An O atom (bonded to 1 Ga and 2 Zn; to 2 Ga and 2 Zn without the defect; 2.65 Å from the defect) at an O vacancy (charge +2; the missing O was bonded to 2 Ga and 1 Zn; nearest metals Ga at 1.9 Å, Zn at 2.3 Å, Ga at 2.6 Å, Zn at 3.2 Å and Zn at 3.2 Å) in In-Ga-Zn oxide (amorphous, 1:2:1 metal atomic ratio) was studied in r2SCAN meta-GGA (remark: not checked against measurements; a learned potential made the glass; without the cell's charged background, about 0.2 eV higher per unit of positive charge; with the core hole its sign may differ), where its initial-state O 1s binding-energy shift (relative to its element's mean in the defect-free film) equals -0.16 eV and its initial-state O 1s binding-energy shift (relative to the same atom without the defect) equals -0.72 eV.
An O atom (bonded to 2 Ga and 1 Zn; 2.97 Å from the defect) at interstitial H (charge -1; as H on metal; nearest metals Ga at 1.6 Å, Ga at 2.1 Å, Ga at 2.5 Å, Ga at 3.0 Å and Ga at 3.7 Å) in amorphous Ga-Zn-O with Ga:Zn = 5:1 was studied in r2SCAN meta-GGA (remark: not checked against measurements; a learned potential made the glass; usually not the lowest form at this charge; includes a lasting rearrangement of the glass; without the cell's charged background, about 0.2 eV higher per unit of positive charge; with the core hole its sign may differ), where its initial-state O 1s binding-energy shift (relative to its element's mean in the defect-free film) equals -0.21 eV and its initial-state O 1s binding-energy shift (relative to the same atom without the defect) equals -0.13 eV.
Within r2SCAN meta-GGA, an O atom (bonded to 2 In and 3 Zn; 3.71 Å from the defect) at an O vacancy holding two H (charge +2; as one H on metal and a hydroxyl; the missing O was bonded to 2 In and 2 Zn; nearest metals Zn at 1.8 Å, In at 2.4 Å, In at 2.4 Å, Zn at 2.8 Å and Zn at 3.6 Å) in amorphous In-Zn-O with In:Zn = 1:5 (remark: not checked against measurements; a learned potential made the glass; without the cell's charged background, about 0.2 eV higher per unit of positive charge; with the core hole its sign may differ) is found to have an initial-state O 1s binding-energy shift (relative to its element's mean in the defect-free film) of 0.45 eV and an initial-state O 1s binding-energy shift (relative to the same atom without the defect) of 0.42 eV.
Within r2SCAN meta-GGA, an O atom (bonded to 2 In and 1 Ga; 3.03 Å from the defect) at interstitial H (charge -1; as H on metal; nearest metals In at 1.8 Å, In at 2.1 Å, In at 3.1 Å, Ga at 3.3 Å and Ga at 3.3 Å) in amorphous In-Ga-O with In:Ga = 1:1 (remark: not checked against measurements; a learned potential made the glass; usually not the lowest form at this charge; includes a lasting rearrangement of the glass; without the cell's charged background, about 0.2 eV higher per unit of positive charge; with the core hole its sign may differ) is found to have an initial-state O 1s binding-energy shift (relative to its element's mean in the defect-free film) of -0.33 eV and an initial-state O 1s binding-energy shift (relative to the same atom without the defect) of -0.15 eV.
An O atom (of a hydroxyl; neighbours Ga at 1.86 Å (which has 4 O), Ga at 1.95 Å (5 O); H at 1.009 Å; 1.01 Å from the defect) at interstitial H (charge +1; as a hydroxyl; nearest metals Ga at 2.4 Å, Ga at 2.4 Å, Ga at 2.6 Å, Ga at 2.7 Å and Ga at 3.4 Å) in amorphous Ga2O3 was studied in r2SCAN meta-GGA (remark: not checked against measurements; a learned potential made the glass; without the cell's charged background, about 0.2 eV higher per unit of positive charge; with the core hole its sign may differ), where its initial-state O 1s binding-energy shift (relative to its element's mean in the defect-free film) equals 0.99 eV and its initial-state O 1s binding-energy shift (relative to the same atom without the defect) equals 2.08 eV.
An O atom (bonded to 1 In and 3 Ga; 3.38 Å from the defect) at an O vacancy (charge +2; the missing O was bonded to 3 In and 1 Ga; nearest metals In at 2.0 Å, In at 2.0 Å, Ga at 2.2 Å, In at 2.6 Å and Ga at 3.7 Å) in amorphous In-Ga-O with In:Ga = 3:1 was studied in r2SCAN meta-GGA (remark: not checked against measurements; a learned potential made the glass; without the cell's charged background, about 0.2 eV higher per unit of positive charge; with the core hole its sign may differ), where its initial-state O 1s binding-energy shift (relative to its element's mean in the defect-free film) equals -0.02 eV and its initial-state O 1s binding-energy shift (relative to the same atom without the defect) equals 0.01 eV.
Within r2SCAN meta-GGA, an O atom (bonded to 2 Ga and 1 Zn; 3.26 Å from the defect) at interstitial H (charge -1; as H on metal; nearest metals Ga at 1.5 Å, Ga at 2.7 Å, Ga at 2.8 Å, Ga at 3.2 Å and Zn at 3.3 Å) in low-density non-crystalline InGaZnO₄ (mass density 5.53 g/cm³) (remark: not checked against measurements; a learned potential made the glass; usually not the lowest form at this charge; includes a lasting rearrangement of the glass; without the cell's charged background, about 0.2 eV higher per unit of positive charge; with the core hole its sign may differ) is found to have an initial-state O 1s binding-energy shift (relative to its element's mean in the defect-free film) of 0.28 eV and an initial-state O 1s binding-energy shift (relative to the same atom without the defect) of 0.17 eV.
Within r2SCAN meta-GGA, an O atom (bonded to 1 In and 2 Ga; 3.98 Å from the defect) at an O vacancy holding two H (charge 0; as two H on metals; the missing O was bonded to 2 In and 1 Ga; nearest metals Ga at 1.9 Å, Ga at 2.7 Å, In at 2.9 Å, Ga at 3.2 Å and In at 3.3 Å) in amorphous In-Ga-O with In:Ga = 1:2 (remark: not checked against measurements; a learned potential made the glass; with the core hole its sign may differ) is found to have an initial-state O 1s binding-energy shift (relative to its element's mean in the defect-free film) of 0.10 eV and an initial-state O 1s binding-energy shift (relative to the same atom without the defect) of -0.03 eV.
An O atom (bonded to 2 In and 2 Ga; to 2 In and 1 Ga without the defect; 3.65 Å from the defect) at an O vacancy holding one H (charge -1; as H on metal; the missing O was bonded to 1 In, 2 Ga and 1 Zn; nearest metals In at 1.6 Å, Ga at 2.0 Å, Ga at 2.1 Å, Zn at 2.7 Å and Ga at 3.5 Å) in In-Ga-Zn oxide (amorphous, 2:3:1 metal atomic ratio) was studied in r2SCAN meta-GGA (remark: not checked against measurements; a learned potential made the glass; it may ionize in a larger cell; metals trap two of the electrons, and in HSE06 such forms are almost never as stable as charge +1; without the cell's charged background, about 0.2 eV higher per unit of positive charge; with the core hole its sign may differ), where its initial-state O 1s binding-energy shift (relative to its element's mean in the defect-free film) equals -0.13 eV and its initial-state O 1s binding-energy shift (relative to the same atom without the defect) equals 0.37 eV.
Within r2SCAN meta-GGA, an O atom (bonded to 3 In and 1 Zn; 3.26 Å from the defect) at interstitial H (charge +1; as a hydroxyl; nearest metals Zn at 2.4 Å, In at 2.8 Å, In at 2.8 Å, In at 2.9 Å and In at 3.2 Å) in amorphous In-Zn-O with In:Zn = 2:1 (remark: not checked against measurements; a learned potential made the glass; without the cell's charged background, about 0.2 eV higher per unit of positive charge; with the core hole its sign may differ) is found to have an initial-state O 1s binding-energy shift (relative to its element's mean in the defect-free film) of 0.34 eV and an initial-state O 1s binding-energy shift (relative to the same atom without the defect) of 0.12 eV.
Within r2SCAN meta-GGA, an O atom (bonded to 1 In and 3 Zn; 2.72 Å from the defect) at an O vacancy holding two H (charge +2; as one H on metal and a hydroxyl; the missing O was bonded to 4 In; nearest metals In at 2.2 Å, In at 2.2 Å, In at 2.5 Å, Zn at 3.0 Å and In at 3.1 Å) in In-Ga-Zn oxide (amorphous, 2:1:3 metal atomic ratio) (remark: not checked against measurements; a learned potential made the glass; includes a lasting rearrangement of the glass; without the cell's charged background, about 0.2 eV higher per unit of positive charge; with the core hole its sign may differ) is found to have an initial-state O 1s binding-energy shift (relative to its element's mean in the defect-free film) of 0.21 eV and an initial-state O 1s binding-energy shift (relative to the same atom without the defect) of 0.44 eV.
An O atom (bonded to 2 Ga and 2 Zn; to 2 Ga and 1 Zn without the defect; 2.37 Å from the defect) at an O vacancy (charge +2; the missing O was bonded to 2 Ga and 1 Zn; nearest metals Zn at 1.6 Å, Ga at 2.2 Å, Ga at 2.6 Å, Zn at 3.2 Å and Ga at 3.3 Å) in amorphous Ga-Zn oxide (Ga:Zn = 1:1) was studied in r2SCAN meta-GGA (remark: not checked against measurements; a learned potential made the glass; includes a lasting rearrangement of the glass; without the cell's charged background, about 0.2 eV higher per unit of positive charge; with the core hole its sign may differ), where its initial-state O 1s binding-energy shift (relative to its element's mean in the defect-free film) equals 0.69 eV and its initial-state O 1s binding-energy shift (relative to the same atom without the defect) equals 0.92 eV.
An O atom (bonded to 3 In; to 2 In and 1 Zn without the defect; 3.83 Å from the defect) at interstitial H (charge -1; as a hydroxyl; nearest metals Zn at 2.4 Å, Zn at 2.4 Å, In at 2.6 Å, In at 2.7 Å and Zn at 2.7 Å) in amorphous In-Zn oxide (In:Zn = 1:2) was studied in r2SCAN meta-GGA (remark: not checked against measurements; a learned potential made the glass; it may ionize in a larger cell; metals trap two of the electrons, and in HSE06 such forms are almost never as stable as charge +1; includes a lasting rearrangement of the glass; without the cell's charged background, about 0.2 eV higher per unit of positive charge; with the core hole its sign may differ), where its initial-state O 1s binding-energy shift (relative to its element's mean in the defect-free film) equals -0.49 eV and its initial-state O 1s binding-energy shift (relative to the same atom without the defect) equals -0.70 eV.
Within r2SCAN meta-GGA, an O atom (bonded to 2 Ga and 2 Zn; to 1 Ga and 2 Zn without the defect; 3.17 Å from the defect) at an O vacancy (charge 0; the missing O was bonded to 1 Ga and 3 Zn; nearest metals Ga at 1.4 Å, Zn at 2.0 Å, Zn at 2.4 Å, Zn at 2.5 Å and Ga at 3.4 Å) in amorphous Ga-Zn-O with Ga:Zn = 1:2 (remark: not checked against measurements; a learned potential made the glass; includes a lasting rearrangement of the glass; with the core hole its sign may differ) is found to have an initial-state O 1s binding-energy shift (relative to its element's mean in the defect-free film) of -0.45 eV and an initial-state O 1s binding-energy shift (relative to the same atom without the defect) of -0.54 eV.
Within r2SCAN meta-GGA, an O atom (bonded to 3 Zn; to 4 Zn without the defect; 2.69 Å from the defect) at an O vacancy (charge +2; the missing O was bonded to 4 Zn; nearest metals Zn at 1.9 Å, Zn at 2.0 Å, Zn at 2.3 Å, Zn at 2.4 Å and Ga at 2.9 Å) in amorphous Ga-Zn oxide (Ga:Zn = 1:5) (remark: not checked against measurements; a learned potential made the glass; without the cell's charged background, about 0.2 eV higher per unit of positive charge; with the core hole its sign may differ) is found to have an initial-state O 1s binding-energy shift (relative to its element's mean in the defect-free film) of 0.69 eV and an initial-state O 1s binding-energy shift (relative to the same atom without the defect) of 0.53 eV.